Al<sub>2</sub>MoFe<sub>3</sub> [#156] by r²SCAN -> N(E) within ~0.4 eV of E<sub>F</sub> 0.615 states/eV per atom, spin polarization ratio near the Fermi energy 17.66 %, highest Γ-point phonon frequency of the simulation cell 417.7 cm-1, largest local spin magnetic moment μ<sub>spin</sub> 2.703 μB, E<sub>mix</sub> (ref. Fe<sub>2</sub>Al and Mo<sub>2</sub>Al, both P-3m1) 125.3 meV/atom
Mg<sub>2</sub>Ge<sub>2</sub>PBi<sub>3</sub> [#5], shear strain of +6.75% between the [001] and [010] directions by GGA-PBEsol -> energy relative to the unstrained structure 2.846 meV/atom, shearing stress 0.711 GPa
B2 AlRu, uniaxially strained by -3% along [111] by rev-vdW-DF2 -> lowest zone-center optical phonon frequency (negative if imaginary) 298.5 cm-1
PbSnCs<sub>2</sub>Sb<sub>2</sub> [#6] by r2SCAN+rVV10 -> E<sub>mix</sub> (ref. CsSnSb and CsPbSb, both P3m1) 0.950 meV/atom
SrAu<sub>2</sub>GeSn [#44] by PBEsol+D3 -> N(E) within ~0.2 eV of E<sub>F</sub> 0.305 states/eV per atom
Ta2O5 [C2/m], at 6 GPa by r²SCAN (remark: without LO-TO splitting) -> highest phonon wavenumber at q = 0 (without LO–TO splitting) 1013 cm-1
ZnBe<sub>3</sub>Se<sub>4</sub> [#215], pressure: 5 GPa by HSE -> calculated minimum direct energy gap 3.433 eV
Ni<sub>2</sub>YSiP [#107] by GGA-PBEsol -> mean atomic volume 14.0 Å3/atom
Al<sub>4</sub>IrRh<sub>3</sub> [#123] by MACE-MPA-0 (machine-learned potential) -> mean atomic volume 13.5 Å3/atom
L21 InPd<sub>2</sub>Hf by PET-OMat-S (machine-learned potential) -> ΔH<sub>f</sub> -0.68 eV atom⁻¹
ordered AlSi<sub>0.5</sub>Ge<sub>0.5</sub>Te<sub>3</sub> [#8] by r2SCAN+rVV10 -> effective mass of electrons 0.43 m_e
Co<sub>2</sub>Ru<sub>3</sub>W [#187] by HISS -> N(E) within ~0.2 eV of E<sub>F</sub> 0.503 states/eV per atom, spin polarization ratio near the Fermi energy -19.10 %, largest local spin magnetic moment μ<sub>spin</sub> 2.438 μB
Ga5PAs2Sb2 [Imm2] by GGA-PBEsol -> Voigt–Reuss–Hill shear modulus 38.96 GPa, VRH-averaged elastic modulus E 96.99 GPa, ν<sub>H</sub> 0.245, H<sub>V</sub> (empirical estimate) 5.883 GPa, polycrystalline P-wave velocity 4.670 km s⁻¹
KCuS [P63/mmc] by MACE-MPA-0 (machine-learned potential) -> incompressibility 36 GPa
ordered BeZnTe<sub>1.5</sub>S<sub>0.5</sub> [#6] by r2SCAN+SOC -> ΔH<sub>f</sub> -0.58 eV atom⁻¹
Rb2TlInO4 [P2/m] by TASK -> calculated E<sub>g</sub> 2.34 eV